| Formula | Space group | System | Functional | Remark | E_form [eV] |
|---|---|---|---|---|---|
| TiVAl2 | P4/mmm | neutral Al vacancy, 36-atom cell, from the pure elements | rMS-RPBEl | doubtful: it includes the strain energy of another functional's geometry | 3.00 |
| Zn7Se5Te2 | R3m, #160 | neutral zinc monovacancy (site 7 of 7), 42-atom supercell, elemental reference states | PET-OMat-S (machine-learned potential) | - | 2.79 |
| Nb4Ta2CN5 | P-6m2, #187 | neutral carbon monovacancy, 48-atom supercell, elemental reference states | r2SCAN+rVV10+SOC | doubtful: it includes the strain energy of another functional's geometry | 2.30 |
| Mo3Nb2 | P4/mmm, #123 | neutral molybdenum monovacancy (site 2 of 4), in the molybdenum-rich limit, using a cell of 40 atoms | r2SCAN | - | 3.06 |
| Cd5Zn2S7 | Cm | neutral Zn vacancy (site 2 of 2), 28-atom cell, from the pure elements | PBEsol | doubtful: it relaxed to a cell whose proportions differ from the given one's by over 8% | 4.13 |
| ZrY2CaP4 | P2/m, #10 | neutral yttrium monovacancy (site 1 of 2), 32-atom supercell, elemental reference states | PBEsol | - | 6.59 |
| Ga3Al5P8 | Amm2 | neutral P interstitial, 32-atom cell, from the pure elements | r2SCAN | - | 3.73 |
| ScNbPt2Sn2 | Pmn21 | neutral Sn-on-Pt antisite (next to 1 Nb, 3 Sc and 4 Sn), 24-atom cell, from the pure elements | SevenNet-0 (machine-learned potential) | - | 2.82 |
| AlKC2O6 | R-3, #148 | neutral oxygen interstitial, 40-atom supercell, elemental reference states | r2SCAN | - | 2.31 |
| Mo6BaTe8 | R-3, #148 | neutral antisite molybdenum on the tellurium sublattice (3-fold site), 30-atom supercell, elemental reference states | MS-PBEl | doubtful: it includes the strain energy of another functional's geometry | 3.91 |
| InScY2N4 | Cmmm, #65 | neutral nitrogen monovacancy (next to 1 In, 1 Sc and 4 Y), 32-atom supercell, elemental reference states | WC | doubtful: it includes the strain energy of another functional's geometry | 3.45 |
| Ga2Zn6Mg | Immm, #71 | neutral gallium interstitial, 27-atom supercell, elemental reference states | BEEF-vdW | doubtful: it includes the strain energy of another functional's geometry | 1.25 |